DFT results

Mn₃Ru₃Ge₂ (space group Amm2, no. 38) by PET-OMat-S (machine-learned potential) (remark: without LO-TO splitting) → ω_max(Γ) 272 cm⁻¹
GeSiC₂ (space group P6₃mc, no. 186), at the lattice parameters of TiSiC₂ by DFT (PBE) (remark: without LO-TO splitting) → ω_max(Γ) 837 cm⁻¹
In₂CS (space group R3m, no. 160) by DFT (PBE) (remark: without LO-TO splitting) → ω_max(Γ) 509 cm⁻¹
PbAl₂HfO₆ (space group R32, no. 155) by SevenNet-0 (machine-learned potential) (remark: without LO-TO splitting) → ω_max(Γ) 780 cm⁻¹